Calculated properties

Within HSE06 hybrid DFT, a (11-20)-oriented AlSnO3 surface (#162) (film thickness 7.5 Å) (remark: doubtful: it includes the strain energy of another functional's geometry) is found to have a surface energy of 0.93 J/m2.

Within DFT (PBEsol), a (0 1 0)-oriented Ti2Nb2CN3 surface (#12) (film thickness 6.1 Å) is found to have a surface energy of 2.94 J/m2.

Within DFT-LDA, a (1 1 0)-oriented ZrPdNiSn surface (#216) (film thickness 9.1 Å) (remark: doubtful: it includes the strain energy of another functional's geometry) is found to have a surface energy of 1.63 J/m2.

Within HSE06 hybrid DFT, the (10-10) surface of InAl2C (P63/mmc) (5.4 Å film) (remark: doubtful: it includes the strain energy of another functional's geometry) is found to have a surface energy of 0.95 J/m2.

Within r2SCAN+D3(BJ), a (0 1 0)-oriented Zr8CN2 surface (#12) (film thickness 7.7 Å) is found to have a surface energy of 2.21 J/m2.

Within r2SCAN meta-GGA, a (0 0 1)-oriented MnP-type nickel germanide surface (film thickness 11.5 Å) is found to have a surface energy of 1.59 J/m2.

Within SOGGA, the (100) surface of Nb6WPt (I4/mmm) (9.2 Å film) (remark: doubtful: it includes the strain energy of another functional's geometry) is found to have a surface energy of 2.66 J/m2.

a (1 0 0)-oriented Ta7Mo surface (#139) (film thickness 9.2 Å) was studied in EAM (force field), where its surface energy equals 2.03 J/m2.

a (1 0 0)-oriented VIr8 surface (#139) (film thickness 8.1 Å) was studied in r2SCAN meta-GGA, where its surface energy equals 3.21 J/m2.

a (1 1 0)-oriented Ti2RuRh surface (#225) (film thickness 10.8 Å) was studied in r2SCAN meta-GGA, where its surface energy equals 2.07 J/m2.

a (1 0 0)-oriented GaAlNAs surface (#31) (film thickness 3.5 Å) was studied in HISS (remark: doubtful: it includes the strain energy of another functional's geometry), where its surface energy equals 0.60 J/m2.

Within MACE-MPA-0 (machine-learned potential), a (11-20)-oriented Hf4SbAs2P surface (#187) (film thickness 5.6 Å) is found to have a surface energy of 1.31 J/m2.